r2SCAN+rVV10 run on rhombohedral PbSn2As2(0001) (R-3m, #166) finished: vacuum work function = 4.2 eV
HSE06 run on trigonal Hg5SeS4 (P3m1, #156) finished: computed minimum direct band gap = 0.08 eV, computed E_g^SOC = 0.00 eV
BEEF-vdW run on tetragonal HfCuSiAs (P4/nmm, #129), compare: mixture finished: formation energy calculated with the BEEF-vdW functional = -0.488 eV/atom, σ(ΔE_f) over the BEEF-vdW ensemble = 0.130 eV/atom, ensemble spread of the energy of decomposition into competing phases = 71 meV per atom, fraction of the ensemble in which it is lower in energy than the mixture of competing phases = 58 %
G₀W₀@r2SCAN, before the exciton run on triclinic ZnSnC8O8N12H20Cl4 (P-1, #2) finished: computed G0W0 band gap without excitonic effects = 6.25 eV
the study of a defect (r2SCAN+rVV10, against HSE06's band edges) run on Ga3AsTe2Se (Cm), Ge on As's site finished: ΔH_f of the defect at E_F = E_VBM + E_g/2 in its most favorable growth limit = 0.60 eV
r2SCAN+U run on orthorhombic FeAs3O6 (Cmc21, #36) finished: formation energy = -1.2 eV/atom
HSE06 with spin-orbit coupling where it matters, averaged at 300 K, over all directions run on tetragonal DyAgTe2 (P-421m, #113) (remark: without spin-orbit coupling) finished: HSE06 mean hole effective mass m_h* = 0.44 m0
GGA-PBEsol run on rhombohedral Ti6Al7 (R-3m, #166) finished: K_0 = 120 GPa